First-principles data

K2CdSiO4 (I-4) | DFT (r2SCAN) | r2SCAN electronic dielectric constant 2.82
SrCdAs2O7 (P-1) | DFT (r2SCAN) | r2SCAN electronic dielectric constant 3.25
CaB2O4 (Pbcn) | DFT (r2SCAN) | r2SCAN electronic dielectric constant 2.73
hexagonal SiAs2O7 (P6_3/m) | DFT (r2SCAN) | r2SCAN electronic dielectric constant 2.90
vaterite-type YBO3 (C2/c) | DFT (r2SCAN) | r2SCAN electronic dielectric constant 3.34
trigonal BiSbBr6 (P312) | DFT (r2SCAN) | r2SCAN electronic dielectric constant 4.94
tetragonal K2CdO2 (I4/mmm) | DFT (r2SCAN) | r2SCAN electronic dielectric constant 3.07
YOI (P4/nmm) | DFT (r2SCAN) | r2SCAN electronic dielectric constant 4.38